With PBEsol, we obtain for copper on a lattice site in germanium (Ge) (net charge -3 e) (remark: from a small supercell, whose images affect the defect strongly) a radial distance R of the 4 nearest Ge atoms from Cu of 2.28 Å.